Calculated properties

| Crystal | Symmetry | Functional | Formation energy of a 5 nm particle, from slabs that a learned potential relaxed and DFT didn't [eV per atom] |
|---|---|---|---|
| Cu8 K1 Si8 Tb3 | P4/mmm, no. 123 | r²SCAN, with faces that a learned potential relaxed and DFT didn't | -0.283 |